According to DFT-HSE06, CsLa2CuSe4 (Cmcm) has a formation energy per atom of -1.80 eV per atom.